DFT results

Pt(MeCp)Me3 adsorbed on bare Mo(110), molecular adsorbate, areal density 0.89 nm⁻² by rev-vdW-DF2 (remark: partly dissociated, with a bond stretched by over 18%) => shortest interfacial Pt-Mo bond, adsorbate Pt to substrate Mo 2.67 Å
amorphous ternary oxide containing gallium and zinc in a mole ratio of 2 to 1, O atom (bonded to 3 Ga; 2.53 Å from the defect) at interstitial H (charge -1; as H on metal; nearest metals Ga at 1.7 Å, Ga at 1.8 Å, Ga at 3.2 Å, Ga at 3.3 Å and Ga at 3.6 Å) by r2SCAN (remark: not checked against measurements; a learned potential made the glass; usually not the lowest form at this charge; includes a lasting rearrangement of the glass; without the cell's charged background, about 0.2 eV higher per unit of positive charge; with the core hole its sign may differ) => O 1s binding energy shift in the initial-state approximation, relative to the O mean in the pristine film 0.28 eV, O 1s binding energy shift without final-state effects, relative to the same atom in the absence of the defect -0.35 eV
In3AlAs4 in P-43m, Na on In's site, an ordered alloy by HSE06 (remark: may be too deep; a charge may not be stable) => emission linewidth at 300 K for electron capture by the -1 charge state 0.29 eV
initially clean Ge(100)-p(2×2) with buckled dimers after adsorption of 4.7 HBr molecules per nm², removal of one surface atom as GeHBr(g), 1.28 nm² surface cell by rev-vdW-DF2//r²SCAN+rVV10 (remark: not checked against measurements; a rebuilt layer, which a real surface needn't reach; an upper bound) => energy required for removal at the least strongly held site found, any ligands being taken from the surface 2.52 eV
amorphous InGaZnO4 of low density (4.75 g/cm³), O atom (bonded to 2 In and 1 Ga; 3.03 Å from the defect) at interstitial H (charge -1; as H on metal; nearest metals In at 1.9 Å, In at 1.9 Å, Ga at 3.2 Å, Ga at 3.2 Å and Zn at 3.3 Å) by r2SCAN (remark: such values missed their lab check; a learned potential made the glass; usually not the lowest form at this charge; includes a lasting rearrangement of the glass) => nuclear quadrupole coupling constant C_Q of ¹⁷O 4.37 MHz, asymmetry parameter η of the electric field gradient tensor 0.68
amorphous SiO2 with 4.1 OH per nm², reaction O-H* + Si(nPr)(OMe)3 → O-Si(OMe)3* + C3H8 (first ligand exchange), 1.45 nm² cell by r²SCAN+rVV10 (remark: one patch of a glass that a learned potential made) => QTAIM (Bader) charge of the reacting O atom at the transition state -1.57 e, QTAIM (Bader) charge of the reacting H atom at the transition state 0.46 e, QTAIM (Bader) charge of the reacting Si atom at the transition state 3.25 e, QTAIM (Bader) charge of the reacting C atom at the transition state -0.69 e
dissociation of adsorbed SiF2I2 into adsorbed SiF2I and an adsorbed I atom on Ni-terminated δ-Ni2Si(100) (axes b < a < c) by optB88-vdW//rev-vdW-DF2 (remark: the same calculation in rev-vdW-DF2 missed its lab check) => reaction barrier measured from the adsorbed reactant 0.28 eV, TS energy vs. gas-phase reactant -1.19 eV
gaseous SiF4(py), name: tetrafluoro(pyridine)silicon by binary-encounter-Bethe (BEB) theory on Hartree-Fock orbitals with an ωB97M-V threshold (remark: not checked against measurements) => 12 eV total electron ionisation (EI) cross-section 0.191 Å², 15 eV total electron ionisation (EI) cross-section 0.881 Å², 20 eV total electron ionisation (EI) cross-section 2.96 Å², 30 eV total electron ionisation (EI) cross-section 8.08 Å², 50 eV total electron ionisation (EI) cross-section 13.5 Å², 70 eV total electron ionisation (EI) cross-section 15.5 Å²